Calculated properties

When aqueous-phase oxidation by HOCl of the Si-H bond in silicon modeled as a SiH(SiH₃)₂-H cluster (3 further explicit waters, etchant at 1 mol/L, one-step oxidation) is calculated with ωB97M-V/SMD//B3LYP-D4 (remark: this method missed its lab check), the ΔE_el(separated reactants → reactant complex) is -19.5 kJ mol⁻¹, the electronic energy of the transition state relative to the separated reactants (Si-O forms, H-O forms, Si-H breaks, O-Cl breaks and 2 H transfers) is 109.8 kJ/mol and the relative electronic energy of the product complex (separated reactants set to zero) is -380.8 kJ mol⁻¹.
When the aqueous cleavage of the Si-O bond of Si(OH)3-OAl(OH)3⁻ (a cluster model of a silicate of Al) by F⁻ (3 further explicit waters, etchant at 1 mol/L, associative path) is calculated with ωB97M-V/SMD//B3LYP-D4 (remark: this method missed its lab check; continuum solvation is poor at so high a charge; includes the metal's uptake of water; the metal may hold too few waters; forms with a further bridge, which can be much lower, were left out), the ΔE_el(separated reactants → reactant complex) is -69.2 kJ mol⁻¹, the electronic energy of transition state 1 (silicon–fluorine bond formation) referenced to the infinitely separated reactants is -30.7 kJ mol⁻¹, the electronic energy of the intermediate adduct with respect to the isolated reactants is -34.7 kJ mol⁻¹, the relative electronic energy of TS2 (Si–O scission with 2 H transfers, separated reactants = 0) is 15.0 kJ mol⁻¹ and the relative electronic energy of the product complex (separated reactants set to zero) is -34.0 kJ mol⁻¹.
When the aqueous cleavage of the Si-Si bond of SiH(OH)2-SiH3 (a cluster model of silicon) by water (3 further explicit waters, in pure water, direct path with no adduct) is calculated with ωB97M-V/SMD//B3LYP-D4 (remark: this method missed its lab check), the ΔE_el(separated reactants → reactant complex) is -41.0 kJ mol⁻¹, the electronic energy of the first transition state relative to the separated reactants (Si-O forms, Si-Si breaks and H transfer) is 42.1 kJ/mol, the electronic energy of the post-cleavage intermediate (new group on the central atom) minus the sum of the electronic energies of the isolated reactants is 24.4 kJ mol⁻¹, the ΔE_elec of transition state TS2 (2-fold H transfer) vs. separated reactants is 33.1 kJ mol⁻¹ and the relative electronic energy of the product complex (separated reactants set to zero) is -147.3 kJ mol⁻¹.
We ran ωB97M-V/SMD//B3LYP-D4 on the wet-chemical oxidation of the germanium–silicon bond in GeH(GeH₃)(SiH₃)–SiH₃ (SiGe cluster model) by aqueous peracetic acid (3 further explicit waters, etchant at 1 mol/L, one-step oxidation) (remark: this method missed its lab check) and found that its ΔE_el(separated reactants → reactant complex) is -34.8 kJ mol⁻¹, its electronic energy of the transition state relative to the separated reactants (Ge-O forms, Si-O forms, Ge-Si breaks, O-O breaks and H transfer) is 53.7 kJ/mol and its relative electronic energy of the product complex (separated reactants set to zero) is -459.6 kJ mol⁻¹.